MgRh4 in I4/m, (101) surface, ending in half a plane of Mg over Rh / DFT-r2SCAN / scalar surface stress ½ Tr f (positive if tensile): 2.0 N/m
monoclinic W<sub>2</sub>YLiO<sub>8</sub>(100) in P2/c, monoclinic, a half layer of Li termination above O / DFT-r2SCAN / scalar surface stress ½ Tr f (positive if tensile): 1.2 N/m
tetragonal Sn<sub>2</sub>Rh(100) in I4/mcm, tetragonal, Sn termination above Rh / DFT-r2SCAN / scalar surface stress ½ Tr f (positive if tensile): 0.4 N/m
orthorhombic Na<sub>3</sub>La<sub>2</sub>B<sub>3</sub>O<sub>9</sub>(010) in Amm2, orthorhombic, LaB termination above O / DFT-r2SCAN / scalar surface stress ½ Tr f (positive if tensile): 1.2 N/m
rhombohedral SnPbTe<sub>2</sub>(10-11) in R-3m, rhombohedral, a half layer of Pb termination above Te / r²SCAN+rVV10 / scalar surface stress ½ Tr f (positive if tensile): 0.0 N/m
orthorhombic MoGe<sub>2</sub>(001) in Pnma, orthorhombic, Ge termination above Ge and Mo / DFT-r2SCAN / scalar surface stress ½ Tr f (positive if tensile): 4.3 N/m
trigonal WMn<sub>2</sub>Sr<sub>3</sub>O<sub>9</sub>(10-10) in P-3m1, trigonal, a half layer of O termination above SrMnO, 2 O and SrWO / DFT-r2SCAN / scalar surface stress ½ Tr f (positive if tensile): 0.4 N/m
BaZrN2 in P4/nmm, (100) surface, ending in BaZrN2 over BaZrN2 / DFT-r2SCAN / scalar surface stress ½ Tr f (positive if tensile): 1.4 N/m
Ba2CaTe3 in P-3m1, (10-11) surface, ending in half a plane of Ca over Te / r²SCAN+rVV10 / scalar surface stress ½ Tr f (positive if tensile): -0.2 N/m
rhombohedral Al<sub>4</sub>Ti<sub>3</sub>C<sub>6</sub>(0001) in R-3m, rhombohedral, Al termination above C / DFT-r2SCAN / scalar surface stress ½ Tr f (positive if tensile): 2.3 N/m
orthorhombic Zn<sub>2</sub>IrCa(001) in Cmcm, orthorhombic, Zn termination above CaIr / DFT-r2SCAN / scalar surface stress ½ Tr f (positive if tensile): 0.9 N/m
HfTe4 in P4/mcc, (110) surface, ending in Te over Te and Hf / r²SCAN+rVV10 / scalar surface stress ½ Tr f (positive if tensile): -0.1 N/m
orthorhombic Rh<sub>2</sub>Nb(001) in Cmmm, orthorhombic, a half layer of Nb<sub>2</sub>Rh termination above 3 Rh / DFT-r2SCAN / scalar surface stress ½ Tr f (positive if tensile): 0.9 N/m
monoclinic Au<sub>2</sub>CuF<sub>8</sub>(010) in P2<sub>1</sub>/c, monoclinic, F termination above Au / DFT-r2SCAN / scalar surface stress ½ Tr f (positive if tensile): -0.2 N/m
Ir3Sn7 in Im-3m, (211) surface, ending in half a plane of Sn over 2 Sn / DFT-r2SCAN / scalar surface stress ½ Tr f (positive if tensile): 1.4 N/m
CaBi3O6 in R-3, (10-10) surface, ending in Bi over BiO, O, half a plane of O, half a plane of O and O / DFT-r2SCAN / scalar surface stress ½ Tr f (positive if tensile): -0.1 N/m